DFT results

## BaSr4Ta4O15 (P3m1)
SevenNet-l3i5 (machine-learned potential) results
remark: doubtful: the cell and its end members may not have kept one structure
mixing energy relative to Ba5Ta4O15 and Sr5Ta4O15 in the P-3m1 structure: -2.607 meV atom⁻¹

## barium strontium tantalum oxide (Ba2Sr3Ta4O15) (P3m1, No. 156)
r2SCAN results
remark: doubtful: the cell and its end members may not have kept one structure
mixing energy relative to Ba5Ta4O15 and Sr5Ta4O15 in the P-3m1 structure: 3.690 meV atom⁻¹